{"compound": "clean α-Al₂O₃(0001) surface", "system": "surface Al atom (bonded to 3 O, and to Cl of the adsorbate; 0.3 Å above the adsorbate-free surface's top heavy atom; one of 3 alike) beside intact adsorbed TaCl5, coverage 0.73 per nm²", "method": "PBEsol ΔSCF on r2SCAN+rVV10 geometries", "remark": "its lab check passed, but had no case like this; its calibration, in a metal, may not carry over", "BE(Al 2p3/2) relative to E_vac of the surface prior to adsorption (single-line experimental calibration) [eV]": 78.75}